Calculated properties

monoclinic Ga2 In2 O8 Sn1 (C2/m, monoclinic) by MACE-MPA-0 (machine-learned potential) (remark: doubtful: it relaxed to a cell whose proportions differ from the given one's by over 8%; without LO-TO splitting) → highest zone-center phonon 656 cm⁻¹
monoclinic Ag2 Cd1 S1 Si1 Te3 (Cm, monoclinic), Cm-ordered, unlike-pair fraction 50% by hybrid DFT (HSE06) → energy relative to the Cm order with 67% unlike pairs -3.241 meV/atom
In5Ga3P4As4 (Cm), +1.5% biaxial strain in the (010) plane by B3LYP → computed band gap 1.04 eV
TiS (P63/mmc) by BEEF-vdW → computed band gap 0.00 eV
trigonal Hf3 O2 Te2 Zr1 (P3m1, trigonal) by MACE-MPA-0 (machine-learned potential) → shear modulus (Hill average) 49.70 GPa, Young's modulus (Hill average) 132.5 GPa, elastic constant C11 178.4 GPa, elastic constant C12 101.1 GPa, elastic constant C13 104.1 GPa, elastic constant C33 220.8 GPa
Ta4Mo3Ir (Pmmm) by DFT-PBEsol → elastic Debye temperature 345.6 K
monoclinic Ga2 In2 P3 Sb1 (Cm, monoclinic), (010)-plane biaxial strain: +1.5% by MACE-MPA-0 (machine-learned potential) → volume 26.4 Å³ per atom
triclinic Mg2 O7 Sr1 Ti2 (P1, triclinic) by hybrid DFT (HSE06) → density 4.281 g/cm³, mean distance to the nearest neighbour 1.961 Å, lattice constant a 5.713 Å, lattice constant b 5.714 Å, lattice constant c 8.639 Å